Simulation summary

rhombohedral PtRh in R-3m, no. 166 by LDA (remark: doubtful) => unit-cell edge length c 13.21 Å